Simulation summary

Compound; Space group; Case; Method; Remark; Result
NiAuIn₂ intermetallic; P-3m1; -; PET-OMat-S (machine-learned potential); -; formation enthalpy -0.18 eV per atom
CaTlSCl; R3m; ultrathin sheet, 2L; rev-vdW-DF2; doubtful; EA 6.22 eV